[r²SCAN+rVV10] Ca-Ge co-doped wurtzite GaN with 4.17% Ca and 4.17% Ge on the cation sites, fully relaxed, single Ga₄₄Ca₂Ge₂N₄₈ SQS: (Z*11 + Z*22)/2 of N, mean, with axis 3 along c = -2.64 e, average cc component of the Born effective charge tensor of N = -2.77 e